Computed values

With HSE06, we obtain for LuHS$_{2}$ (space group Cmc2$_{1}$, No. 36) a theoretical energy band gap of 3.00 eV.
With HSE06, we obtain for GdZn$_{2}$In (space group Pmma, No. 51) a theoretical energy band gap of 0.00 eV.
Calculations on tetragonal barium tungstate with DD-r2SCANH with spin-orbit coupling yield a theoretical energy band gap of 7.87 eV.
Calculations on ordered Li$_{2}$Zr$_{0.5}$Ti$_{0.5}$N$_{2}$ (space group Pmm2, No. 25) with HSE06 yield a theoretical energy band gap of 2.67 eV.
With HSE06, we obtain for BiSc$_{2}$Se$_{3}$I$_{3}$ (space group P2$_{1}$/m, No. 11) a theoretical energy band gap of 2.25 eV.
With r²SCAN, we obtain for Li$_{2}$CrH$_{4}$ (space group Pbam, No. 55) a theoretical energy band gap of 0.00 eV.
Calculations on CuTa$_{3}$S$_{6}$ (space group Cm, No. 8) with r²SCAN yield a theoretical energy band gap of 0.00 eV.
Calculations on Hf$_{3}$GaC (space group Pm$\bar{3}$m, No. 221) with PBE yield a theoretical energy band gap of 0.00 eV.
With PBE, we obtain for MgHf2Rh5B2 (space group P4/mbm) a theoretical energy band gap of 0.00 eV.
Calculations on BiCu$_{3}$S$_{3}$ (space group R3c, No. 161) with r²SCAN yield a theoretical energy band gap of 1.01 eV. Measurements on BiCu3S3 (P212121) find an optical gap of 1.45 eV (approximate value).
With r2SCAN+rVV10, we obtain for Li2SnF6 (space group R-3) a theoretical energy band gap of 6.17 eV.
With HSE06, we obtain for B-type scandium oxide (space group C2/m, No. 12) a theoretical energy band gap of 5.23 eV. In the lab, Sc2O3 (Ia-3) shows a band gap of 5.7 eV.
With HSEsol, we obtain for ZrI2Br (space group Amm2) a theoretical energy band gap of 0.82 eV.
With HSE06, we obtain for potassium sulfate (space group Fd$\bar{3}$m, No. 227) a theoretical energy band gap of 5.46 eV.
Calculations on ordered K$_{0.5}$Na$_{0.5}$Ta$_{0.5}$Nb$_{0.5}$O$_{3}$ (space group R$\bar{3}$, No. 148) with r²SCAN yield a theoretical energy band gap of 4.69 eV.
Calculations on VK2RbO4 (space group No. 37) with r²SCAN yield a theoretical energy band gap of 4.35 eV.
Calculations on CaVO$_{3}$ (space group Imma, No. 74) with r²SCAN yield a theoretical energy band gap of 0.00 eV.
With HSE06, we obtain for Ge$_{2}$TeI$_{2}$ (space group R$\bar{3}$m, No. 166) a theoretical energy band gap of 1.64 eV.
Calculations on cadmium tellurate (space group P2/c, No. 13) with r²SCAN yield a theoretical energy band gap of 1.29 eV.
Calculations on Ba$_{2}$OTe (space group C2/c, No. 15) with HSE06 yield a theoretical energy band gap of 2.94 eV. As measured, Ba2OTe (P4/nmm) has an optical gap of 3.0 eV (approximate value).
Calculations on Cs$_{3}$TaS$_{4}$ (space group P2$_{1}$3, No. 198) with HSE06 yield a theoretical energy band gap of 4.01 eV.
Calculations on KSbO2 (space group C2/c) with HSE06 yield a theoretical energy band gap of 2.92 eV.
With r²SCAN, we obtain for Na$_{2}$PdF$_{4}$ (space group P2$_{1}$/c, No. 14) a theoretical energy band gap of 1.55 eV.
With r²SCAN, we obtain for HfPt5 (space group F-43m) a theoretical energy band gap of 0.00 eV.
Calculations on Rb$_{2}$LiAlF$_{6}$ (space group Fm$\bar{3}$m, No. 225) (start: r²SCAN) with GW (G0W0@r2SCAN) yield a theoretical energy band gap of 12.60 eV.
With r²SCAN, we obtain for Li$_{3}$Ga$_{4}$ (space group P$\bar{4}$m2, No. 115) a theoretical energy band gap of 0.00 eV.
Calculations on BiAu$_{3}$I$_{6}$ (space group R3, No. 146) with HSE06 yield a theoretical energy band gap of 2.61 eV.
With PBE, we obtain for VMnSi (space group P4/nmm, No. 129) a theoretical energy band gap of 0.00 eV.
With r²SCAN, we obtain for EuLuN$_{2}$ (space group P4/mmm, No. 123) a theoretical energy band gap of 0.00 eV.
With HSE06, we obtain for ZnBe$_{2}$MoN$_{4}$ (space group P2$_{1}$, No. 4) a theoretical energy band gap of 3.29 eV.
Calculations on Tl$_{2}$HgTe$_{2}$ (space group Pbam, No. 55) with HSE06 yield a theoretical energy band gap of 0.31 eV.
Calculations on MgB$_{2}$N$_{2}$ (space group R$\bar{3}$m, No. 166) with HSE06 yield a theoretical energy band gap of 2.99 eV.